Q: What does r2SCAN shifted to the HSE06 gap give for half-Heusler HfPtGe?
A: The refractive index extrapolated to infinite wavelength is 3.77, the electronic part of the relative permittivity (εel) is 14.2, the 589 nm refractive index is 4.61, the direct absorption onset at α = 1 μm⁻¹ is 2.00 eV, the calculated onset–gap separation (E_onset − E_gap) is 0.50 eV and the direct absorption onset at α = 10 μm⁻¹ is 2.42 eV.

Task: estimate the r2SCAN+rVV10 shifted to the HSE06 gap result for Tl5InO4 [C2/m, monoclinic].
Answer: refractive index extrapolated to infinite wavelength 3.04, electronic part of the relative permittivity (εel) 9.22, 589 nm refractive index 3.30, birefringence in the long-wavelength limit 0.341, refractive-index anisotropy at 589 nm 0.181 and direct absorption onset at α = 1 μm⁻¹ 1.29 eV

Task: estimate the r2SCAN shifted to the HSE06 gap result for SrNdH5 [I41md].
Answer: refractive index extrapolated to infinite wavelength 2.27, electronic part of the relative permittivity (εel) 5.16, 589 nm refractive index 2.44, birefringence in the long-wavelength limit 0.002, refractive-index anisotropy at 589 nm 0.033 and direct absorption onset at α = 1 μm⁻¹ 3.23 eV

Task: estimate the r2SCAN+rVV10 shifted to the HSE06 gap result for LiAu2F8 [C2/m, monoclinic].
Answer: refractive index extrapolated to infinite wavelength 2.73, electronic part of the relative permittivity (εel) 7.45, birefringence in the long-wavelength limit 1.069, refractive-index anisotropy at 589 nm 0.946, direct absorption onset at α = 1 μm⁻¹ 1.01 eV and calculated onset–gap separation (E_onset − E_gap) 0.00 eV

Q: What does r2SCAN+rVV10 shifted to the HSE06 gap give for C8H14N2O9Sr [C2/c, monoclinic]?
A: The refractive index extrapolated to infinite wavelength is 1.61, the electronic part of the relative permittivity (εel) is 2.60, the 589 nm refractive index is 1.63, the birefringence in the long-wavelength limit is 0.097, the refractive-index anisotropy at 589 nm is 0.103 and the Abbe number Vd is 52.

Task: estimate the r2SCAN+U shifted to the HSE06 gap result for CsNa2CeI6 [R3, rhombohedral].
Answer: refractive index extrapolated to infinite wavelength 1.74, electronic part of the relative permittivity (εel) 3.04, 589 nm refractive index 1.78, birefringence in the long-wavelength limit 0.003, refractive-index anisotropy at 589 nm 0.003 and Abbe number Vd 32

Task: estimate the r2SCAN+rVV10 shifted to the HSE06 gap result for C7H6Cl4N2O2 [Cc, monoclinic].
Answer: refractive index extrapolated to infinite wavelength 1.75, electronic part of the relative permittivity (εel) 3.07, 589 nm refractive index 1.79, birefringence in the long-wavelength limit 0.264, refractive-index anisotropy at 589 nm 0.304 and Abbe number Vd 23

Q: What does r2SCAN+rVV10 shifted to the HSE06 gap give for K3TaTeSe3 [R3m, rhombohedral]?
A: The refractive index extrapolated to infinite wavelength is 2.21, the electronic part of the relative permittivity (εel) is 4.89, the 589 nm refractive index is 2.42, the birefringence in the long-wavelength limit is 0.011, the refractive-index anisotropy at 589 nm is 0.040 and the direct absorption onset at α = 1 μm⁻¹ is 2.74 eV.

Experimentally, ZnFe2O4 (Fd-3m) has a refractive index of 2.36 (franklinite, at 671 nm, approximate, Li light, natural mineral).
Q: What does r2SCAN+U shifted to the HSE06 gap give for spinel ZnFe2O4?
A: The refractive index extrapolated to infinite wavelength is 2.15, the electronic part of the relative permittivity (εel) is 4.64, the 589 nm refractive index is 2.25, the Abbe number Vd is 14, the direct absorption onset at α = 1 μm⁻¹ is 3.08 eV and the calculated onset–gap separation (E_onset − E_gap) is 0.24 eV.

Q: What does r2SCAN+rVV10 shifted to the HSE06 gap give for Eu8(CN)(CN2)3I9 [P3m1, trigonal]?
A: The refractive index extrapolated to infinite wavelength is 2.05, the electronic part of the relative permittivity (εel) is 4.18, the 589 nm refractive index is 2.16, the birefringence in the long-wavelength limit is 0.005, the refractive-index anisotropy at 589 nm is 0.014 and the direct absorption onset at α = 1 μm⁻¹ is 2.63 eV.

Q: What does r2SCAN+rVV10 shifted to the HSE06 gap give for HgInBF4 [C2/m, monoclinic]?
A: The refractive index extrapolated to infinite wavelength is 2.38, the electronic part of the relative permittivity (εel) is 5.64, the 589 nm refractive index is 3.00, the birefringence in the long-wavelength limit is 0.780, the refractive-index anisotropy at 589 nm is 1.700 and the direct absorption onset at α = 1 μm⁻¹ is 2.18 eV.

Task: estimate the r2SCAN+rVV10 shifted to the HSE06 gap result for Na2MgUSe4 [P2/m, monoclinic].
Answer: refractive index extrapolated to infinite wavelength 2.28, electronic part of the relative permittivity (εel) 5.18, 589 nm refractive index 2.40, birefringence in the long-wavelength limit 0.184, refractive-index anisotropy at 589 nm 0.283 and direct absorption onset at α = 1 μm⁻¹ 2.73 eV

Task: estimate the r2SCAN shifted to the HSE06 gap result for Na4Cr3VSe8 [R-3m, rhombohedral].
Answer: refractive index extrapolated to infinite wavelength 2.84, electronic part of the relative permittivity (εel) 8.06, 589 nm refractive index 3.02, birefringence in the long-wavelength limit 0.511, refractive-index anisotropy at 589 nm 0.434 and direct absorption onset at α = 1 μm⁻¹ 1.19 eV

Task: estimate the r2SCAN+rVV10 shifted to the HSE06 gap result for CsY2InSe4 [P-6m2].
Answer: refractive index extrapolated to infinite wavelength 2.57, electronic part of the relative permittivity (εel) 6.61, 589 nm refractive index 2.82, birefringence in the long-wavelength limit 0.051, refractive-index anisotropy at 589 nm 0.088 and direct absorption onset at α = 1 μm⁻¹ 2.64 eV

As measured, MnSiO3 (rhodonite, P-1) has a refractive index of 1.733 (at 589 nm) and a size of the birefringence of 0.011 (single crystal, at 589 nm).
Task: estimate the r2SCAN+U shifted to the HSE06 gap result for MnSiO3 [Pbcn, orthorhombic].
Answer: refractive index extrapolated to infinite wavelength 1.71, electronic part of the relative permittivity (εel) 2.92, 589 nm refractive index 1.73, birefringence in the long-wavelength limit 0.003, refractive-index anisotropy at 589 nm 0.003 and Abbe number Vd 56

Q: What does r2SCAN+rVV10 shifted to the HSE06 gap give for C8H9BO5 [P-1]?
A: The refractive index extrapolated to infinite wavelength is 1.74, the electronic part of the relative permittivity (εel) is 3.01, the 589 nm refractive index is 1.78, the birefringence in the long-wavelength limit is 0.383, the refractive-index anisotropy at 589 nm is 0.440 and the Abbe number Vd is 21.

Task: estimate the r2SCAN+U shifted to the HSE06 gap result for Tl2U3TaO12 [P-1, triclinic].
Answer: refractive index extrapolated to infinite wavelength 2.04, electronic part of the relative permittivity (εel) 4.17, 589 nm refractive index 2.11, birefringence in the long-wavelength limit 0.011, refractive-index anisotropy at 589 nm 0.008 and Abbe number Vd 22

Task: estimate the r2SCAN shifted to the HSE06 gap result for Ba2HfZrN4 [P4mm].
Answer: refractive index extrapolated to infinite wavelength 2.51, electronic part of the relative permittivity (εel) 6.30, 589 nm refractive index 2.77, birefringence in the long-wavelength limit 0.131, refractive-index anisotropy at 589 nm 0.024 and direct absorption onset at α = 1 μm⁻¹ 2.19 eV

Task: estimate the r2SCAN shifted to the HSE06 gap result for Na3Sc3SnO8 [R-3m, rhombohedral].
Answer: refractive index extrapolated to infinite wavelength 1.82, electronic part of the relative permittivity (εel) 3.32, 589 nm refractive index 1.85, birefringence in the long-wavelength limit 0.125, refractive-index anisotropy at 589 nm 0.134 and Abbe number Vd 39

Task: estimate the r2SCAN+rVV10 shifted to the HSE06 gap result for C14H22CoN4O12 [P-1, triclinic].
Answer: refractive index extrapolated to infinite wavelength 1.64, electronic part of the relative permittivity (εel) 2.68, 589 nm refractive index 1.66, birefringence in the long-wavelength limit 0.282, refractive-index anisotropy at 589 nm 0.309 and Abbe number Vd 37

Q: What does r2SCAN+U shifted to the HSE06 gap give for CaTbMo2O8 [I-4, tetragonal]?
A: The refractive index extrapolated to infinite wavelength is 2.22, the electronic part of the relative permittivity (εel) is 4.95, the 589 nm refractive index is 2.10, the birefringence in the long-wavelength limit is 0.065, the refractive-index anisotropy at 589 nm is 0.174 and the direct absorption onset at α = 1 μm⁻¹ is 1.59 eV.

Task: estimate the r2SCAN+U shifted to the HSE06 gap result for Sr2Fe2O5 [Pbam].
Answer: refractive index extrapolated to infinite wavelength 2.10, electronic part of the relative permittivity (εel) 4.40, 589 nm refractive index 2.18, birefringence in the long-wavelength limit 0.063, refractive-index anisotropy at 589 nm 0.077 and Abbe number Vd 17

Task: estimate the r2SCAN shifted to the HSE06 gap result for Cs2NaVO4 [P21/m, monoclinic].
Answer: refractive index extrapolated to infinite wavelength 1.78, electronic part of the relative permittivity (εel) 3.16, 589 nm refractive index 1.81, birefringence in the long-wavelength limit 0.020, refractive-index anisotropy at 589 nm 0.022 and Abbe number Vd 35

Q: What does r2SCAN shifted to the HSE06 gap give for RbLiMo3O10 [Pnma]?
A: The refractive index extrapolated to infinite wavelength is 2.02, the electronic part of the relative permittivity (εel) is 4.07, the 589 nm refractive index is 2.08, the birefringence in the long-wavelength limit is 0.026, the refractive-index anisotropy at 589 nm is 0.016 and the Abbe number Vd is 23.

Task: estimate the r2SCAN+rVV10 shifted to the HSE06 gap result for H3O2 [C2/c].
Answer: refractive index extrapolated to infinite wavelength 1.45, electronic part of the relative permittivity (εel) 2.11, 589 nm refractive index 1.46, birefringence in the long-wavelength limit 0.084, refractive-index anisotropy at 589 nm 0.086 and Abbe number Vd 91

Task: estimate the r2SCAN shifted to the HSE06 gap result for Sr3B2S6 [C2/c, monoclinic].
Answer: refractive index extrapolated to infinite wavelength 2.09, electronic part of the relative permittivity (εel) 4.35, 589 nm refractive index 2.16, birefringence in the long-wavelength limit 0.178, refractive-index anisotropy at 589 nm 0.204 and Abbe number Vd 21

Task: estimate the r2SCAN shifted to the HSE06 gap result for Cu2SiSe2S [Cmc21, orthorhombic].
Answer: refractive index extrapolated to infinite wavelength 2.83, electronic part of the relative permittivity (εel) 8.01, 589 nm refractive index 3.28, birefringence in the long-wavelength limit 0.137, refractive-index anisotropy at 589 nm 0.322 and direct absorption onset at α = 1 μm⁻¹ 2.15 eV

Q: What does r2SCAN+U shifted to the HSE06 gap give for CsMo4O4(P3O10)(P2O7)2 [P-1]?
A: The refractive index extrapolated to infinite wavelength is 1.73, the electronic part of the relative permittivity (εel) is 3.00, the 589 nm refractive index is 1.77, the birefringence in the long-wavelength limit is 0.140, the refractive-index anisotropy at 589 nm is 0.153 and the Abbe number Vd is 27.

Q: What does r2SCAN shifted to the HSE06 gap give for BaZn2H6 [C2/m]?
A: The refractive index extrapolated to infinite wavelength is 2.04, the electronic part of the relative permittivity (εel) is 4.18, the 589 nm refractive index is 2.12, the birefringence in the long-wavelength limit is 0.089, the refractive-index anisotropy at 589 nm is 0.101 and the Abbe number Vd is 19.

Q: What does r2SCAN shifted to the HSE06 gap give for NaLiPaS3 [P21/m]?
A: The refractive index extrapolated to infinite wavelength is 2.19, the electronic part of the relative permittivity (εel) is 4.79, the 589 nm refractive index is 2.44, the birefringence in the long-wavelength limit is 0.162, the refractive-index anisotropy at 589 nm is 0.295 and the direct absorption onset at α = 1 μm⁻¹ is 2.14 eV.

Task: estimate the r2SCAN shifted to the HSE06 gap result for Y3CrS6 [Pnnm, orthorhombic].
Answer: refractive index extrapolated to infinite wavelength 2.78, electronic part of the relative permittivity (εel) 7.73, 589 nm refractive index 3.17, birefringence in the long-wavelength limit 0.056, refractive-index anisotropy at 589 nm 0.092 and direct absorption onset at α = 1 μm⁻¹ 1.97 eV

Q: What does r2SCAN shifted to the HSE06 gap with spin–orbit coupling give for Cs2LiAsI6 [Fm-3m, cubic]?
A: The refractive index extrapolated to infinite wavelength is 2.40, the electronic part of the relative permittivity (εel) is 5.75, the 589 nm refractive index is 2.87, the direct absorption onset at α = 1 μm⁻¹ is 2.22 eV, the calculated onset–gap separation (E_onset − E_gap) is 0.30 eV and the direct absorption onset at α = 10 μm⁻¹ is 2.43 eV.